Calculations on zircon-type terbium orthoarsenate with hybrid DFT (HSE06) (remark: 4f levels left out) yield a calculated Eg^dir of 6.08 eV and a calculated SOC-corrected band gap of 6.08 eV.